Calculated properties

α-cristobalite SiO2(101) with 4.9 single silanols per nm², reaction O-SiMe2(NMe2)* + O3 → O-SiMe(NMe2)(OOOMe)* (oxidant's insertion; following O-H* + SiMe2(NMe2)2 → O-SiMe2(NMe2)* + HNMe2; the grafted Si is bonded to one O of the surface), 1.63 nm² cell by RPBE//r2SCAN+rVV10 (remark: not checked against measurements) => precursor-state adsorption energy before reaction (negative = bound) 0.26 eV, reaction energy relative to the separated reactants -1.98 eV
amorphous GaZnO_x (Ga/Zn = 1/1), O atom (bonded to 2 Ga and 1 Zn; 2.34 Å from the defect) at an O vacancy (charge 0; the missing O was bonded to 1 Ga and 3 Zn; nearest metals Zn at 1.4 Å, Zn at 1.8 Å, Zn at 2.1 Å, Ga at 2.2 Å and Ga at 3.5 Å) by r²SCAN (remark: such values missed their lab check; a learned potential made the glass) => oxygen-17 quadrupolar coupling C_Q 4.73 MHz, electric field gradient asymmetry parameter 0.68
the reaction Al(N(CH3)2)3I* → Al(N(CH3)2)2I* + N(CH3)2* on Al/Cu-terminated η2-CuAl(001) (axes b < c < a) by RPBE//rev-vdW-DF2 (remark: DFT didn't follow the whole path) => E<sub>TS</sub> − E<sub>IS</sub>, with the adsorbed reactant as initial state 0.67 eV
amorphous InGaO_x (In/Ga = 2/1), O atom (bonded to 1 In and 2 Ga; 3.16 Å from the defect) at an O vacancy (charge +2; the missing O was bonded to 2 In and 1 Ga; nearest metals Ga at 2.1 Å, In at 2.3 Å, In at 2.4 Å, In at 3.4 Å and In at 3.6 Å) by HSE06 on r2SCAN geometries (remark: such values missed their lab check; a learned potential made the glass) => oxygen-17 quadrupolar coupling C_Q 6.30 MHz
clean W(110), ordered monolayer of the carboxylic acid C7H5F9O2 (R-COOH → RCOO* + ½ H2, R = 1H,1H,2H,2H-perfluorohexyl), 1-molecule cell, 2.36 molecules/nm² by rev-vdW-DF2 (remark: not checked against measurements; a carboxylate has bent over, and binds through its carbon too) => energy of reaction per attached molecule starting from the unfunctionalised substrate and the gas (negative if downhill) -2.74 eV, grafting energy per unit area from the vapour onto the ungrafted surface (negative = favourable) -6.5 eV/nm²
alpha-Al<sub>2</sub>O<sub>3</sub>, Fe interstitial defect, defect conc. 1E20/cm3, q = +1, 3 unpaired e⁻, excl. free-carrier scattering by HSE06 (partly with r2SCAN force constants) + T-matrix and Boltzmann transport (remark: the same calculation in r2SCAN missed its lab check on dopants that give free carriers; the defect's scattering is probably a little low; leaves out scattering by the defect's spin or reorientation) => average rate of phonon scattering by defects at 2 THz 2.7 ns⁻¹, average rate of phonon scattering by defects at 3 THz 18 ns⁻¹, average rate of phonon scattering by defects at 4 THz 120 ns⁻¹, average rate of phonon scattering by defects at 6 THz 200 ns⁻¹, average rate of phonon scattering by defects at 8 THz 150 ns⁻¹, average rate of phonon scattering by defects at 12 THz 160 ns⁻¹
amorphous mixed oxide of indium, gallium and zinc in the atomic proportions 1:3:6, Zn atom (bonded to 4 O; 3.43 Å from the defect) at an O vacancy holding one H (charge -1; as H on metal; the missing O was bonded to 2 Ga and 1 Zn; nearest metals Ga at 1.7 Å, Zn at 1.9 Å, Ga at 2.5 Å, Zn at 3.2 Å and Ga at 3.3 Å) by r²SCAN (remark: such values missed their lab check; a learned potential made the glass; it may ionize in a larger cell; metals trap two of the electrons, and in HSE06 such forms are almost never as stable as charge +1; the sign means little, as η is near 1) => nuclear quadrupole coupling constant C_Q of ⁶⁷Zn -34.1 MHz, electric field gradient asymmetry parameter 0.96
Hf<sub>0.5</sub>Zr<sub>0.5</sub>O<sub>2</sub>:Al,Cl (P21/c monoclinic) with 6.25% cation-site Al and 3.12% anion-site Cl, zero stress, one Hf<sub>15</sub>Zr<sub>15</sub>Al<sub>2</sub>O<sub>62</sub>Cl<sub>2</sub> special quasirandom structure (SQS) by HSE => direction-averaged clamped-strain static permittivity 18.3, smallest principal value of ε<sub>r</sub>^S (static) 15.9, ε<sub>2</sub>^S (static, ε<sub>1</sub>^S ≤ ε<sub>2</sub>^S ≤ ε<sub>3</sub>^S, principal values) 18.9, greatest principal value of the static relative permittivity tensor at zero strain change 20.2